First-principles data

Q: What does r²SCAN give for NiCu3Al4 (space group R-3m)?
A: The K_0 is 148 GPa.